First-principles data

Task: estimate the RPBE result for an ordered alloy with B substituting for 1 of 32 Si atoms in Si (Fd-3m) (neutral Si31B supercell, space group I-43m, (111)[11-2] shear, all other stress components relaxed) (remark: not checked against measurements; earlier instabilities weren't tested).
Answer: ideal shear strength (ISS) taken as the first peak in true stress 7.95 GPa, engineering shear strain γ at the ideal shear strength 29.9 % and change in ideal shear strength relative to the pure host 1.8 %

Q: What does r2SCAN give for an ordered alloy with Zn substituting for 1 of 8 Al atoms in AlN (P6_3mc) (wurtzite, charge-neutral Al7ZnN8 supercell, space group P3m1, (10-10)[-12-10] shear, other stress components relaxed) (remark: not checked against measurements; earlier instabilities weren't tested)?
A: The ideal shear strength (ISS) taken as the first peak in true stress is 17.0 GPa, the engineering shear strain γ at the ideal shear strength is 23.3 % and the change in ideal shear strength relative to the pure host is -14.7 %.

Task: estimate the RPBE result for NTa (P-6m2) (WC-type, (0001)[1-100] shear, other stress components relaxed) (remark: the same calculation in r2SCAN missed its lab check).
Answer: ideal shear strength (ISS) taken as the first peak in true stress 24.8 GPa

Q: What does RPBE give for AsGa (F-43m) (pure shear stress on the (001) plane in the [100] direction) (remark: the same calculation in r2SCAN missed its lab check)?
A: The ideal shear strength (ISS) taken as the first peak in true stress is 10.2 GPa.

Task: estimate the r2SCAN result for LiO3Ta (R3c) (LiNbO3-type, (01-12)[01-1-1] shear, other stress components relaxed) (remark: this method missed its lab check).
Answer: ideal shear strength (ISS) taken as the first peak in true stress 10.9 GPa and τ_ideal/G 0.125

Task: estimate the r2SCAN result for RuAl (Pm-3m) (in shear on (112) along [-1-11], other stresses relaxed) (remark: this method missed its lab check; in r2SCAN an instability sets in before the peak).
Answer: ideal shear strength (ISS) taken as the first peak in true stress 18.0 GPa and τ_ideal/G 0.175

Q: What does HSE06 on r²SCAN geometries give for Ge (Fd-3m) (pure shear stress on the (001) plane in the [100] direction) (remark: the same calculation in r2SCAN missed its lab check; a rough estimate, from a coarse k-mesh)?
A: The ideal shear strength τ_max (estimated at the strain where the r2SCAN stress peaks) is 10.7 GPa.

Q: What does HSE06 on r²SCAN geometries give for an ordered alloy with Ga substituting for 1 of 16 C atoms in C (Fd-3m) (neutral C15Ga supercell, space group F-43m, (111)[11-2] shear, all other stress components relaxed) (remark: not checked against measurements; earlier instabilities weren't tested)?
A: The ideal shear strength τ_max (estimated at the strain where the r2SCAN stress peaks) is 58.5 GPa.

Task: estimate the RPBE result for W (Im-3m) (sheared along [-1-11] on (112) with all other stress components relaxed to a constant 2 GPa hydrostatic tension, stress and strain in excess of their hydrostatic values) (remark: not checked against measurements).
Answer: ideal shear strength (ISS) taken as the first peak in true stress 16.4 GPa and engineering shear strain γ at the ideal shear strength 17.5 %

Q: What does RPBE give for Ta (Im-3m) (in shear on (110) along [1-11], other stresses relaxed) (remark: the same calculation in r2SCAN missed its lab check)?
A: The ideal shear strength (ISS) taken as the first peak in true stress is 7.06 GPa.

Task: estimate the HSE06 on r²SCAN geometries result for an ordered alloy with Ga substituting for 1 of 4 In atoms in InP (F-43m) (neutral In3GaP4 supercell, space group P-43m, (111)[11-2] shear, all other stress components relaxed) (remark: not checked against measurements; earlier instabilities weren't tested).
Answer: ideal shear strength τ_max (estimated at the strain where the r2SCAN stress peaks) 5.86 GPa